Computed values

Nd3Ir (Pnma) / r2SCAN / net moment without 4f moments: 0.36 μB per formula unit / magnetisation without 4f moments: 0.035 T / spin polarisation at Fermi level percent without 4f moments: 7
Ba3HoRu2O9 (P63/mmc) / r2SCAN / net moment without 4f moments: 0.00 μB per formula unit
huntite-type ErFe3(BO3)4 (R32) / r2SCAN+U / net moment without 4f moments: 0.00 μB per formula unit
Cs2Tb2NpSe6 (C2/m) / r2SCAN+rVV10 / net moment without 4f moments: 0.00 μB per formula unit
Tb2Ti3Ge4 (Pnma) / r2SCAN / net moment without 4f moments: 2.4 μB per formula unit / magnetisation without 4f moments: 0.16 T / spin polarisation at Fermi level percent without 4f moments: -2
Pm2Br5 (P2_1/m) / r2SCAN+rVV10 / net moment without 4f moments: 0.00 μB per formula unit
LiPm2OsO6 (P21/c) / r2SCAN / net moment without 4f moments: 0.00 μB per formula unit
Rb3Sm3US8 (R-3m) / r2SCAN+rVV10 / net moment without 4f moments: 0.00 μB per formula unit
K3Er3NpS8 (R-3m) / r2SCAN+rVV10 / net moment without 4f moments: 0.00 μB per formula unit
NdMnPO (P4/nmm) / r2SCAN / net moment without 4f moments: 0.00 μB per formula unit
Pr2Co2Al (Immm) / r2SCAN / net moment without 4f moments: 2.36 μB per formula unit / magnetisation without 4f moments: 0.26 T / spin polarisation at Fermi level percent without 4f moments: -5
DyCr2Si2 (I4/mmm) / r2SCAN / net moment without 4f moments: 0.00 μB per formula unit
Dy2Fe17C3 (R-3m) / r2SCAN / net moment without 4f moments: 41.85 μB per formula unit / magnetisation without 4f moments: 1.78 T / spin polarisation at Fermi level percent without 4f moments: 37
Nd4Mg3Co2 (P2/m) / r2SCAN / net moment without 4f moments: 0.00 μB per formula unit
Cs2DyPu2S6 (C2/m) / r2SCAN+rVV10 (remark: 4f levels left out) / net moment without 4f moments: 9 μB per formula unit / magnetisation without 4f moments: 0.30 T / spin polarisation at Fermi level percent without 4f moments: 100
SmCo3B2 (P6/mmm) / r2SCAN / net moment without 4f moments: 0.00 μB per formula unit
NdCu3Ru4O12 (Im-3) / r2SCAN (remark: 4f levels left out) / net moment without 4f moments: 4 μB per formula unit / magnetisation without 4f moments: 0.23 T / spin polarisation at Fermi level percent without 4f moments: -100
PrNi5Sn (P6_3/mmc) / r2SCAN / net moment without 4f moments: 0.00 μB per formula unit
Er3NiGaS7 (P63) / r2SCAN / net moment without 4f moments: 0.00 μB per formula unit
quadruple perovskite HoCu3Mn4O12 / r2SCAN+U (remark: 4f levels left out) / net moment without 4f moments: 10.00 μB per formula unit / magnetisation without 4f moments: 0.61 T / spin polarisation at Fermi level percent without 4f moments: 100
TbFe5P3 (Pnma) / r2SCAN / net moment without 4f moments: 0.00 μB per formula unit
TmYCr2O8 (F222) / r2SCAN+U / net moment without 4f moments: 2 μB per formula unit / magnetisation without 4f moments: 0.15 T
Dy2Co12P7 (P-6) / r2SCAN / net moment without 4f moments: 9.13 μB per formula unit / magnetisation without 4f moments: 0.43 T / spin polarisation at Fermi level percent without 4f moments: 76
pyrochlore Dy2V2O7 / r2SCAN+U / net moment without 4f moments: 2 μB per formula unit / magnetisation without 4f moments: 0.19 T
Tm5V2O12 (C2/m) / r2SCAN+U / net moment without 4f moments: 0.00 μB per formula unit
Sr2NdCu2GaO7 (Ima2) / r2SCAN / net moment without 4f moments: 0.00 μB per formula unit
K3Ho3PaS8 (R-3m) / r2SCAN+rVV10 / net moment without 4f moments: 0.00 μB per formula unit
pyrochlore Pr2Ru2O7 / r2SCAN / net moment without 4f moments: 0.00 μB per formula unit